DFT (LDA) run on Mg-Si co-doped wurtzite AlN with 16.7% Mg and 16.7% Si on the cation sites, (0001) film, ε_xx = ε_yy = +2%, single SQS cell (Al32Mg8Si8N48) (remark: the same calculation in r2SCAN+rVV10 missed its lab check) finished: k_t^2 = 14.0 %
DFT-r2SCAN run on Zn-Ti co-doped wurtzite AlN with 16.7% Zn and 16.7% Ti on the cation sites, (0001) film, ε_xx = ε_yy = -1%, single SQS cell (Al32Zn8Ti8N48) (remark: the same calculation in r2SCAN+rVV10 missed its lab check) finished: k_t^2 = 4.5 %
DFT-PBEsol run on wurtzite-structure ZnO with 33.3% of its cation sites occupied by Mg, (0001) film, ε_xx = ε_yy = -3%, single SQS cell (Zn32Mg16O48) (remark: not checked against measurements) finished: k_t^2 = 4.9 %
r²SCAN+rVV10 run on Mg-Hf co-doped wurtzite AlN with 25% Mg and 25% Hf on the cation sites, σ = 0, single SQS configuration, Al24Mg12Hf12N48 (remark: this method missed its lab check) finished: k_t^2 = 34.7 %
DFT (LDA) run on Mg-Zr co-doped wurtzite AlN with 16.7% Mg and 16.7% Zr on the cation sites, (0001) film, ε_xx = ε_yy = +2%, single SQS cell (Al32Mg8Zr8N48) (remark: the same calculation in r2SCAN+rVV10 missed its lab check) finished: k_t^2 = 33.6 %
DFT-HSE06 run on wurtzite ZnO with Mg on 25% of the cation sites, stress-free, one quasi-random Zn36Mg12O48 cell (remark: not checked against measurements) finished: k_t^2 = 9.7 %
DFT (LDA) run on wurtzite-structure GaN with 20.8% of its cation sites occupied by B, σ = 0, single SQS configuration, Ga38B10N48 (remark: not checked against measurements; functionals disagree widely) finished: k_t^2 = 1.2 %
DFT-r2SCAN run on wurtzite-structure AlN with 25% of its cation sites occupied by B, σ = 0, single SQS configuration, Al36B12N48 (remark: the same calculation in r2SCAN+rVV10 missed its lab check) finished: k_t^2 = 2.4 %
DFT (LDA) run on wurtzite-structure Al0.67Sc0.33N with 8.33% of its cation sites occupied by B, (0001) film, ε_xx = ε_yy = +1%, single SQS cell (Al28Sc16B4N48) (remark: the same calculation in r2SCAN+rVV10 missed its lab check) finished: k_t^2 = 26.9 %
DFT (LDA) run on wurtzite-structure Al0.75Sc0.25N with 16.7% of its cation sites occupied by La, (0001) film, ε_xx = ε_yy = -3%, single SQS cell (Al28Sc12La8N48) (remark: the same calculation in r2SCAN+rVV10 missed its lab check) finished: k_t^2 = 4.4 %
DFT-PBEsol run on Sr-Zr co-doped wurtzite GaN with 12.5% Sr and 12.5% Zr on the cation sites, σ = 0, single SQS configuration, Ga36Sr6Zr6N48 (remark: not checked against measurements) finished: k_t^2 = 3.1 %
DFT-r2SCAN run on Ca-Hf co-doped wurtzite Al0.67Sc0.33N with 8.33% Ca and 8.33% Hf on the cation sites, σ = 0, single SQS configuration, Al24Sc16Hf4Ca4N48 (remark: the same calculation in r2SCAN+rVV10 missed its lab check; functionals disagree widely) finished: k_t^2 = 30.0 %
DFT (LDA) run on Ca-Zr co-doped wurtzite AlN with 8.33% Ca and 8.33% Zr on the cation sites, (0001) film, ε_xx = ε_yy = -2%, single SQS cell (Al40Ca4Zr4N48) (remark: the same calculation in r2SCAN+rVV10 missed its lab check) finished: k_t^2 = 5.9 %
DFT-r2SCAN run on wurtzite-structure AlN with 33.3% of its cation sites occupied by Y, (0001) film, ε_xx = ε_yy = +1%, single SQS cell (Al32Y16N48) (remark: the same calculation in r2SCAN+rVV10 missed its lab check) finished: k_t^2 = 14.8 %
DFT (LDA) run on wurtzite-structure AlN with 33.3% of its cation sites occupied by Er, σ = 0, single SQS configuration, Al32Er16N48 (remark: the same calculation in r2SCAN+rVV10 missed its lab check) finished: k_t^2 = 16.5 %
DFT (LDA) run on wurtzite GaN with Er on 33.3% of the cation sites, stress-free, one quasi-random Ga32Er16N48 cell (remark: not checked against measurements) finished: k_t^2 = 11.3 %
DFT-HSE06 run on wurtzite-structure BeO with 4.17% of its cation sites occupied by Zn, σ = 0, single SQS configuration, Be46Zn2O48 (remark: not checked against measurements) finished: k_t^2 = 0.3 %
DFT-PBEsol run on wurtzite GaN with In on 50% of the cation sites, stress-free, one quasi-random Ga24In24N48 cell (remark: not checked against measurements; the gap is narrow, which makes responses unsure) finished: k_t^2 = 2.8 %
r²SCAN+rVV10 run on Zn-Hf co-doped wurtzite GaN with 8.33% Zn and 8.33% Hf on the cation sites, σ = 0, single SQS configuration, Ga40Zn4Hf4N48 (remark: not checked against measurements) finished: k_t^2 = 3.7 %
DFT-r2SCAN run on wurtzite Al0.67Sc0.33N with Ga on 16.7% of the cation sites, (0001) film at +2% biaxial strain, one quasi-random Al24Sc16Ga8N48 cell (remark: the same calculation in r2SCAN+rVV10 missed its lab check) finished: k_t^2 = 27.2 %
DFT (LDA) run on wurtzite-structure AlN with 8.33% of its cation sites occupied by La, (0001) film, ε_xx = ε_yy = -1%, single SQS cell (Al44La4N48) (remark: the same calculation in r2SCAN+rVV10 missed its lab check) finished: k_t^2 = 5.8 %
DFT-HSE06 run on wurtzite Al0.75Sc0.25N with Hf on 8.33% of the cation sites and C on 8.33% of the anion sites, σ = 0, single SQS configuration, Al32Sc12Hf4C4N44 (remark: the same calculation in r2SCAN+rVV10 missed its lab check) finished: k_t^2 = 18.0 %
DFT-r2SCAN run on wurtzite Zn0.67Mg0.33O doped with In (8.33% of cation sites), charge-compensated by cation vacancies (4.17% of cation sites), σ = 0, single SQS configuration, Zn26Mg16In4O48 (remark: not checked against measurements) finished: k_t^2 = 34.7 %
DFT-r2SCAN run on wurtzite-structure Al0.67Sc0.33N with 8.33% of its cation sites occupied by Gd, σ = 0, single SQS configuration, Al28Sc16Gd4N48 (remark: the same calculation in r2SCAN+rVV10 missed its lab check) finished: k_t^2 = 18.8 %
DFT-HSE06 run on Zn-Mo co-doped wurtzite GaN with 25% Zn and 8.33% Mo on the cation sites, σ = 0, single SQS configuration, Ga32Zn12Mo4N48 (remark: not checked against measurements) finished: k_t^2 = 1.0 %
r²SCAN+rVV10 run on wurtzite GaN with Sc on 16.7% of the cation sites, with the dopants filling whole columns along c, stress-free, Ga40Sc8N48 cell (remark: not checked against measurements) finished: k_t^2 = 4.3 %
DFT-PBEsol run on Li-Ga co-doped wurtzite ZnO with 4.17% Li and 4.17% Ga on the cation sites, σ = 0, single SQS configuration, Zn44Li2Ga2O48 (remark: not checked against measurements) finished: k_t^2 = 7.2 %
DFT-HSE06 run on wurtzite GaN with Zn on 16.7% of the cation sites and Ti on 16.7% of the cation sites, stress-free, one quasi-random Ga32Zn8Ti8N48 cell (remark: not checked against measurements) finished: k_t^2 = 2.1 %
DFT (LDA) run on Zn-V co-doped wurtzite AlN with 16.7% Zn and 8.33% V on the cation sites, σ = 0, single SQS configuration, Al36Zn8V4N48 (remark: the same calculation in r2SCAN+rVV10 missed its lab check; the gap is narrow, which makes responses unsure) finished: k_t^2 = 6.3 %
DFT-r2SCAN run on wurtzite-structure Al0.67Sc0.33N with 16.7% of its cation sites occupied by B, (0001) film, ε_xx = ε_yy = -2%, single SQS cell (Al24Sc16B8N48) (remark: the same calculation in r2SCAN+rVV10 missed its lab check) finished: k_t^2 = 7.1 %
r²SCAN+rVV10 run on wurtzite Al0.67Sc0.33N doped with Ge (18.8% of cation sites), charge-compensated by cation vacancies (6.25% of cation sites), σ = 0, single SQS configuration, Al20Sc16Ge9N48 (remark: this method missed its lab check) finished: k_t^2 = 18.8 %
DFT-PBEsol run on wurtzite-structure GaN with 16.7% of its cation sites occupied by Lu, σ = 0, single SQS configuration, Ga40Lu8N48 (remark: not checked against measurements) finished: k_t^2 = 4.6 %